First-principles data

interface-adjacent O vacancy for o-HfO2(100) on a-SiO2, 2.1 Å into the amorphous SiO2 from interface 2, at a site bonded to 2 Si
functional: r2SCAN meta-GGA
remark: one site in one model; a metastable level in HSE06; not converged with the cell's size; the same calculation in HSE06 missed its lab check
position of the +2/+1 level above the valence-band top of orthorhombic HfO2: 1.50 eV

an O vacancy near the interface of orthorhombic HfO2(100) on amorphous Al2O3, 1.9 Å into the amorphous Al2O3 from interface 2, at a site bonded to 3 Al
functional: HISS
remark: one site in one model; a metastable level in HSE06; not converged with the cell's size; a lower structure may be missing; the same calculation in HSE06 missed its lab check
position of the +2/+1 level above the valence-band top of orthorhombic HfO2: 5.15 eV